{"formula": "rutile GeO₂", "case": "neutral Va_O, 24-atom supercell at -2% equibiaxial strain parallel to (001), Ge-rich growth conditions", "xc": "SCAN", "remark": "doubtful: it includes the strain energy of another functional's geometry", "defect formation energy [eV]": 2.44}
{"formula": "Na₂Li₄CdCl₈", "sg": "I4/mmm, no. 139", "case": "neutral Cl_Li, supercell size: 30 atoms, reference: pure elements", "xc": "SevenNet-0 (machine-learned potential)", "remark": "doubtful: the cell, or its vacuum, may be too small for this result", "defect formation energy [eV]": 4.03}
{"formula": "ZnSiN₂", "sg": "P3m1, no. 156", "case": "neutral Siᵢ, supercell size: 36 atoms, reference: pure elements", "xc": "PBE", "defect formation energy [eV]": 3.47}
{"formula": "Ge₄Si₃C", "sg": "R3m, no. 160", "case": "neutral Si_C, supercell size: 32 atoms, reference: pure elements", "xc": "PBEsol", "defect formation energy [eV]": -2.90}
{"formula": "Ga₂SeS", "sg": "P6̄m2, no. 187", "case": "neutral S_Se, supercell size: 72 atoms, reference: pure elements", "xc": "PET-OMat-S+D3(BJ) (machine-learned potential)", "defect formation energy [eV]": -0.37}
{"formula": "TiSiN₂O", "sg": "Cc, no. 9", "case": "neutral Va_N (next to 2 Si and 1 Ti), supercell size: 30 atoms, reference: pure elements", "xc": "r2SCAN", "remark": "doubtful: it includes the strain energy of another functional's geometry", "defect formation energy [eV]": 4.64}
{"formula": "NbWS₃Se", "sg": "P3m1, no. 156", "case": "neutral Hᵢ, supercell size: 24 atoms, reference: pure elements", "xc": "r2SCAN", "remark": "doubtful: it includes the strain energy of another functional's geometry", "defect formation energy [eV]": -0.41}
{"formula": "WTiN2", "sg": "P-3m1", "case": "neutral W vacancy, 36-atom cell, from the pure elements", "xc": "AM05", "remark": "doubtful: it includes the strain energy of another functional's geometry", "defect formation energy [eV]": 2.01}